DFT results

| crystal | space group | case | functional | remark | core-level In 3d binding-energy shift (relative to the same site in the perfect crystal) [eV] | core-level In 3d binding-energy shift (relative to the mean over In's sites in the perfect crystal) [eV] |
|---|---|---|---|---|---|---|
| InGaZnO<sub>4</sub> | P2/m, No. 10 | fluorine at the oxygen position, Ga and Zn ordered in rows, charge +1, on the O site with 1 Zn at 1.98 Å and 3 In at 2.15 to 2.17 Å, atom: In with 5 O at 2.12 to 2.21 Å and 1 F at 2.31 Å, 2.3 Å from the defect | PBEsol ΔSCF on r²SCAN geometries | such values missed their lab check, which had only other elements | 0.60 | 0.58 |